Calculated properties

O vacancy with added H near the amorphous ZrO2/amorphous Al2O3 interface, d_int = 0.6 Å (in a-ZrO2, from interface #1); HISS (remark: one site in one model; the glass itself may hold the carrier; the same calculation in HSE06 missed its lab check); 0/-1 trap level above the valence band edge of amorphous ZrO2: 5.43 eV